With r2SCAN+rVV10, we obtain for the reaction HF(g) → F(surface) + 1/2 H2(g) on initially unpassivated silicon (111), 2×2 adatom model with rest atoms, after adsorbing 10.4 fluorine atoms per nm² (periodic surface cell, 1.53 nm² in area) (remark: this method missed its lab check on metals; a rebuilt layer, which a real surface needn't reach) a mean ΔE_rxn from zero up to this coverage of -1.89 eV.

Calculations on the reaction O(surface) + Cl2(g) → 2 Cl(surface) + 1/2 O2(g) on initially bare (1-102) surface of α-Al2O3 after O → 2 Cl exchange at 4.1 O sites per nm² (periodic surface cell, 1.22 nm² in area) with HSE06//r2SCAN+rVV10 (remark: not checked against measurements; a rebuilt layer, which a real surface needn't reach) yield a mean ΔE_rxn from zero up to this coverage of -0.31 eV.

With RPBE//r2SCAN+rVV10, we obtain for the reaction 1/2 F2(g) → F(surface) on Ag(111) slab, initially bare, with F surface coverage of 13.9 atoms per square nanometre (periodic surface cell, 0.86 nm² in area) (remark: r2SCAN+rVV10 missed its lab check; a rebuilt layer, which a real surface needn't reach) a mean ΔE_rxn from zero up to this coverage of -1.96 eV and an interval-averaged reaction energy (coverage from 10.4/nm² to the current coverage) of -1.89 eV.

Calculations on the reaction H2O(g) → O(surface) + H2(g) on Pd(111) slab, initially bare, with O surface coverage of 11.4 atoms per square nanometre (periodic surface cell, 0.79 nm² in area) with r2SCAN+rVV10 (remark: this method missed its lab check; a rebuilt layer, which a real surface needn't reach; its electronic state is in doubt; r2SCAN+rVV10's magnetism here may be an artefact) yield a mean ΔE_rxn from zero up to this coverage of 1.50 eV.

Calculations on the reaction 1/2 Br2(g) → Br(surface) on Ir(100) slab, initially bare, with Br surface coverage of 6.8 atoms per square nanometre (periodic surface cell, 1.18 nm² in area) with rev-vdW-DF2//r2SCAN+rVV10 (remark: r2SCAN+rVV10 missed its lab check) yield a mean ΔE_rxn from zero up to this coverage of -1.95 eV and an interval-averaged reaction energy (coverage from 3.4/nm² to the current coverage) of -1.89 eV.

Calculations on the reaction HCl(g) → HCl(surface, split or whole) on rearranged form of amorphous Ta2O5 with OH, after adsorbing 4.7 HCl per nm² (1.27 nm² cell) with r2SCAN+rVV10 (remark: not checked against measurements; a rebuilt layer, which a real surface needn't reach; one patch of a glass that a learned potential made; the starting surface has a lower form) yield a mean ΔE_rxn from zero up to this coverage of -1.02 eV and an interval-averaged reaction energy (coverage from 3.1/nm² to the current coverage) of -0.64 eV.

Calculations on the reaction HF(g) → HF(surface, split or whole) on 7.5 HF nm⁻² on initially bare hexagonal La2O3(0001) (periodic surface cell, 1.20 nm² in area) with rev-vdW-DF2//r2SCAN+rVV10 (remark: not checked against measurements; a rebuilt layer, which a real surface needn't reach) yield a mean ΔE_rxn from zero up to this coverage of -2.39 eV and an interval-averaged reaction energy (coverage from 5.8/nm² to the current coverage) of -2.61 eV.

With RPBE//r2SCAN+rVV10, we obtain for the reaction Br(g) → Br(surface) on Nb(110) slab, initially bare, with Br surface coverage of 13.0 atoms per square nanometre (periodic surface cell, 0.92 nm² in area) (remark: r2SCAN+rVV10 missed its lab check; a rebuilt layer, which a real surface needn't reach) a mean ΔE_rxn from zero up to this coverage of -2.81 eV.